Computed values

We ran PET-OMat-S (machine-learned potential) on AlIn₂As₃ (space group Pm) and found that its volume per atom is 27.4 Å³ per atom.
We ran HSE06@PBE on the (10-10) surface plane of wurtzite magnesium telluride (space group P6₃mc) (film 12.0 angstroms in thickness) and found that its ionization potential (IP) is 6.31 eV.
We ran PBE on the (010) surface plane of aluminum niobate (AlNbO₄) (space group Cmmm) (film 13.2 angstroms in thickness) and found that its ionization potential (IP) is 7.05 eV.
We ran LDA on a sheet of Bi₂Sb₂SeTe₅ (space group Cm) (layer number N = 1) and found that its calculated band-gap energy is 0.72 eV.
We ran PBE on the (110) surface plane of chalcopyrite zinc tin phosphide (film 6.0 angstroms in thickness) and found that its electron affinity (EA) is 4.79 eV. Experimentally, ZnSnP2 (chalcopyrite, I-42d) has an electron affinity of 4.25 eV.
When the (100) surface of NbWO4 (space group Cmmm) (10.4 Å film) is calculated with LDA, the electronic density of states near the Fermi level (within about 0.2 eV) is 0.483 states/eV per atom.
When Ga_Si (next to 1 Si and 3 Sn) in Si₂GeSn (space group P3m1) (1 of 18 replaced) is calculated with PBE, the calculated energy gap between occupied and unoccupied states is 0.000 eV.
We ran r2SCAN+rVV10 on a sheet of TiSSe (space group P6₃mc) (layer count 4) (remark: doubtful) and found that its ionization potential (IP) is 5.94 eV.